Within DFT (r2SCAN), a Ga atom (neighbours O at 1.82, 1.86 and 1.88 Å; nearest metal In at 2.97 Å; 3.99 Å from the defect) with the most spin in its sphere at an O vacancy (charge +1; the missing O was bonded to 1 Ga and 2 Zn; nearest metals Ga at 1.8 Å, Zn at 1.9 Å, Zn at 2.2 Å, Zn at 3.2 Å and Zn at 3.5 Å) in a-InGaZnO4 (low density, 5.53 g/cc) (remark: not checked against measurements; a learned potential made the glass; this method's Ga and In couplings were 30 to 70% too small in two measured radicals; the isotropic part lacks core polarization; this form is never the stable one in HSE06) is found to have an A_iso(⁶⁹Ga) of 1633 MHz, a smallest-magnitude principal value of the ⁶⁹Ga hyperfine tensor of 1572 MHz, a ⁶⁹Ga hyperfine principal value (intermediate in magnitude) of 1577 MHz and a principal ⁶⁹Ga hyperfine coupling constant of largest magnitude of 1750 MHz.